| compound | symmetry | system | method | remark | C 1s core-level shift relative to the same site in the perfect crystal [eV] | C 1s core-level binding energy shift relative to the average over C sites in the perfect crystal [eV] |
|---|---|---|---|---|---|---|
| 4H-SiC | P63mc | vacancy of C, 4H polytype, charge -2, on the C site with 4 Si at 1.89 Å, atom: C with 4 Si at 1.85 to 2.14 Å, 3.0 Å from the defect | HSE06 ΔSCF on r2SCAN geometries | such values missed their lab check | -1.34 | -1.31 |